Computed values

Crystal	Space group	Case	Theory	Remark	Computed band gap narrowing [eV]	Valence band edge relative to the perfect crystal's [eV]	Conduction band edge relative to the perfect crystal's [eV]
Si	P63/mmc	I1 stacking fault on (0001), repeated every 48 Å	HSE06 on r²SCAN geometries	a shift away from the gap comes only from the repetition	-0.014	-0.014	0.000
InSb	F-43m	(110) antiphase boundary, laterally shifted from the ideal geometry, 3% out-of-plane compression, constant-stress work term included, 30 Å between periodic faults	HSE06 on r²SCAN geometries	not checked against measurements; the cell has little or no gap; a shift away from the gap comes only from the repetition	0.176	0.183	0.007